First-principles data

## orthorhombic ordered W0.5Mo0.5O3 [#38], +1.2% shear strain between [100] and [010]
PET-OMAD-S (machine-learned potential) results
strain-induced change in total energy: 0.390 meV/atom
shear stress σs: 0.723 GPa

## orthorhombic ScTaGe4 [#22], -0.8% uniaxial strain along [100]
PET-OMat-S (machine-learned potential) results
strain-induced change in total energy: 0.678 meV/atom
longitudinal stress in uniaxial tension (+) or compression (−): -1.597 GPa

## tetragonal WNi [#123], +1.6% biaxial strain in the (001) plane
r2SCAN results
remark: doubtful
strain-induced change in total energy: 8.554 meV/atom

## TaNbO5 [Pm], +2.4% biaxial strain in the (001) plane, other dimensions held
PBEsol results
strain-induced change in total energy: 25.93 meV/atom
mean in-plane stress (negative in compression): 11.99 GPa

## monoclinic Al3B5N8 [#8], +2% uniaxial strain along [100]
PET-OMat-S (machine-learned potential) results
strain-induced change in total energy: 4.431 meV/atom
longitudinal stress in uniaxial tension (+) or compression (−): 9.256 GPa

## MgZnO2 [Ima2], +2.25% uniaxial strain along [010], other dimensions held
MACE-MPA-0 (machine-learned potential) results
strain-induced change in total energy: 3.676 meV/atom
longitudinal stress in uniaxial tension (+) or compression (−): 4.176 GPa

## BiSbSe3, 2D slab, -2% uniaxial strain along a shortest lattice vector
PBE results
strain-induced change in total energy: 2.435 meV/atom
in-plane uniaxial stress (+ tensile, − compressive): -1.312 N/m

## monoclinic ordered Ge0.75Si0.25O2 [#3], +4.5% uniaxial strain along [100]
CHGNet 0.3.0 (machine-learned potential) results
strain-induced change in total energy: 13.08 meV/atom
longitudinal stress in uniaxial tension (+) or compression (−): 10.12 GPa